First-principles data

- SrCaZnP2 (space group Cmc2_1, No. 36), T = 600 K: r2SCAN lattice thermal conductivity along the a axis within a single 100 nm grain 1.7 W m⁻¹ K⁻¹, lattice thermal conductivity along the b axis within a single 100 nm grain 0.99 W m⁻¹ K⁻¹, phonon thermal conductivity in the c direction inside one 100 nm grain 1.2 W m⁻¹ K⁻¹